DFT results

PBE predicts that Nb3Co2Ni2Si5 (Pmm2) has a formation energy of -0.38 eV/atom.
PBE+D3(BJ) gives W3ReS8 (P-6m2) a formation energy of -0.80 eV/atom.